Computed values

Al₅InGa₂Te₃Se₅ (space group Pm) | LDA (remark: doubtful: it includes the strain energy of another functional's geometry) | enthalpy of formation -0.47 eV per atom
In5AlP6 (space group P-4m2), Te substituting for P (site 2 of 3), 1 in 12 | GGA-PBE | unit-cell parameter a 4.206 angstrom | cell length c 17.93 angstrom | ⟨d⟩ from the doped site to its 4 NNs 2.892 angstrom | relative change in mean atomic volume 4.095 %
Hg₂SSe (space group P6₃mc) | PET-MAD-S 1.6 (machine-learned potential) | Voigt–Reuss–Hill shear modulus 13.45 GPa | aggregate Young's modulus Y (VRH) 37.02 GPa | single-crystal elastic constant C11 67.71 GPa | single-crystal elastic constant C12 43.26 GPa | single-crystal elastic constant C13 36.22 GPa | single-crystal elastic constant C33 80.96 GPa
BaSnS₂(0 1 0) surface (space group P2₁/c), slab thickness = 12.5 Å | HSE06@PBE | ionization energy 4.31 eV
Al₅As₄Sb(1 0 0) surface (space group I-4m2), slab thickness = 8.2 Å | GGA-PBEsol | mean nearest-neighbour (NN) spacing 2.463 angstrom | geometric slab thickness excluding atomic radii 7.054 angstrom | minimum atomic pair distance r_min 2.429 angstrom
NaCoF₄(0 1 0) surface (space group Cmmm), slab thickness = 7.1 Å | GGA-PBEsol | ionization energy 7.29 eV
δ-WN | PW91 | calculated energy gap 0.00 eV
CsLaSi₄ (space group C222₁) | PET-OMat-S (machine-learned potential) | volume 24.7 Å³ per atom